Simulation summary

According to HSE06+D3, an ultrathin sheet of WMoSe2Te2 (C2/m, No. 12) (number of layers: 2) has an energy of cleavage of 0.39 J m⁻².
According to rVV10, an ultrathin sheet of manganese cobalt oxide MnCoO4 (C2/m, No. 12) (number of layers: 2) (remark: doubtful) has an energy of cleavage of 0.48 J m⁻².